DFT results

When the (1 1 0) facet of monoclinic Ti3Ba2Se8 (space group C2/m) (13.2 Å film) is calculated with r2SCAN, the surface energy σ is 0.25 J/m^2.

We ran PBEsol on the (0 0 1) facet of cubic FeYF6 (space group Fm-3m) (8.2 Å film) and found that its surface energy σ is 0.49 J/m^2.

We ran r2SCAN on the (110) surface of CrNi5 (space group P4/mmm) (8.6 Å film) (remark: doubtful: the cells may be in different spin or electronic states, so their differences needn't come from the stated change) and found that its surface energy σ is 2.45 J/m^2.

We ran vdW-DF3-opt1 on the (001) surface of TaNb5Mo6 (space group Immm) (13.5 Å film) (remark: doubtful: it includes the strain energy of another functional's geometry) and found that its surface energy σ is 2.90 J/m^2.

When the (1 1 0) facet of monoclinic ordered Ba0.5Sr1.5Zn (space group C2/m) (8.6 Å film) is calculated with r2SCAN, the surface energy σ is 0.51 J/m^2.

We ran r2SCAN on the (110) surface of La3ScZn4 (space group P4/mmm) (9.8 Å film) and found that its surface energy σ is 0.86 J/m^2.

When the (0 1 0) facet of monoclinic Ga2Pt4Ca3 (space group C2/m) (4.2 Å film) is calculated with WC (remark: doubtful: it includes the strain energy of another functional's geometry), the surface energy σ is 1.22 J/m^2.

When the (0001) facet of heazlewoodite (Ni3S2) (7.0 Å film) is calculated with PBEsol, the surface energy σ is 1.54 J/m^2.

When the (010) surface of Sc5Bi (space group Cmmm) (13.9 Å film) is calculated with WC (remark: doubtful: it includes the strain energy of another functional's geometry), the surface energy σ is 1.64 J/m^2.

We ran r²SCAN+SOC on the (10-10) facet of hexagonal Au2PdLa3Mg3 (space group P-62m) (20.1 Å film) (remark: doubtful: it includes the strain energy of another functional's geometry) and found that its surface energy σ is 1.09 J/m^2.

We ran PBEsol on the (0001) surface of PtAu2 (space group P-3m1) (14.1 Å film) and found that its surface energy σ is 1.08 J/m^2.

When CdO (Fm-3m) is measured, the mean surface energy is 0.5 J/m² (rough surface enthalpy from heat of dissolution of powder, heat of solution calorimetry). When the (10-10) facet of hexagonal CdO (space group P63/m) (4.9 Å film) is calculated with r2SCAN, the surface energy σ is 1.00 J/m^2.

We ran PET-OMat-S (machine-learned potential) on the (1 1 0) facet of cubic CuMgP (space group F-43m) (10.2 Å film) and found that its surface energy σ is 0.73 J/m^2.

We ran r²SCAN+rVV10 on the (0 1 0) facet of monoclinic ZnCdMg2O4 (space group Cm) (5.0 Å film) (remark: doubtful: it includes the strain energy of another functional's geometry) and found that its surface energy σ is 1.37 J/m^2.

We ran PBEsol on the (0 1 0) facet of monoclinic Zn3CdMgTe5 (space group Cm) (8.8 Å film) and found that its surface energy σ is 0.30 J/m^2.

We ran PBEsol on the (1 0 0) facet of monoclinic Pd8SbP2 (space group C2/m) (10.6 Å film) (remark: doubtful: this method may have relaxed the cell to another structure than the given one) and found that its surface energy σ is 1.33 J/m^2.

We ran r2SCAN on the (0 0 1) facet of orthorhombic Al5Fe (space group Pmma) (13.9 Å film) and found that its surface energy σ is 1.37 J/m^2.

We ran HSE06 on the (0 1 0) facet of monoclinic Cd3MgS2Te2 (space group Cm) (10.9 Å film) and found that its surface energy σ is 0.30 J/m^2.

We ran PBEsol on the (1 1 0) facet of tetragonal Mo2Nb (space group I4/mmm) (6.7 Å film) and found that its surface energy σ is 3.06 J/m^2.

When the (0 1 0) facet of monoclinic Ba2SiO4 (space group P21/m) (14.2 Å film) is calculated with r²SCAN+D4, the surface energy σ is 0.72 J/m^2.

When the (11-20) facet of trigonal Pd2Co5Fe (space group P3m1) (3.8 Å film) is calculated with HSE12 (remark: doubtful: it includes the strain energy of another functional's geometry), the surface energy σ is 1.59 J/m^2.

When the (1 0 0) facet of orthorhombic NiTaP (space group Pnma) (9.1 Å film) is calculated with HSE06 (remark: doubtful: it includes the strain energy of another functional's geometry), the surface energy σ is 2.71 J/m^2.

We ran PET-OMAD-S (machine-learned potential) on the (1 0 1) facet of tetragonal GaRu4Y5 (space group P4/mmm) (13.3 Å film) and found that its surface energy σ is 1.75 J/m^2.

When the (0 1 0) facet of orthorhombic InAgTe2 (space group Pna21) (4.5 Å film) is calculated with HSE06, the surface energy σ is 0.21 J/m^2.

When the (110) surface of Ti8Nb (space group I4/mmm) (12.3 Å film) is calculated with HSE06 (remark: doubtful: it includes the strain energy of another functional's geometry), the surface energy σ is 1.87 J/m^2.

When the (1 1 0) facet of tetragonal CuNi8 (space group I4/mmm) (10.4 Å film) is calculated with PET-OMat-S (machine-learned potential), the surface energy σ is 2.47 J/m^2.

When the (11-20) facet of hexagonal Co2Ir (space group P-6m2) (7.8 Å film) is calculated with r2SCAN (remark: not the ground state), the surface energy σ is 2.53 J/m^2.

We ran PET-MAD-S 1.6 (machine-learned potential) on the (1 0 1) facet of tetragonal InRh3Mg2 (space group P4/mmm) (11.9 Å film) and found that its surface energy σ is 1.88 J/m^2.

We ran r²SCAN+D4 on the (11-20) surface of SrHOCl (space group P63mc) (10.3 Å film) (remark: doubtful: it includes the strain energy of another functional's geometry) and found that its surface energy σ is 0.55 J/m^2.

When the (110) surface of Pt3Ni7 (space group Pmm2) (6.3 Å film) is calculated with PBEsol, the surface energy σ is 2.08 J/m^2.

We ran HSE06 on the (1 1 0) facet of tetragonal PtV (space group P4/mmm) (5.7 Å film) (remark: doubtful: it includes the strain energy of another functional's geometry) and found that its surface energy σ is 2.93 J/m^2.

We ran PBEsol on the (1 1 0) facet of tetragonal YLa4Mg5 (space group P4/mmm) (11.0 Å film) and found that its surface energy σ is 0.91 J/m^2.